* C1 Fe6 Ga2 [P4/mmm], biaxially strained by -3.6% in the (100) plane, cell otherwise fixed: PBEsol net spin moment 1.0 μB/atom
* Hf5 N6 Zr1 [P2/m], ε_[010] = -0.5%, uniaxial: LDA average DOS within approximately ±0.4 eV of the Fermi level 0.288 states/eV per atom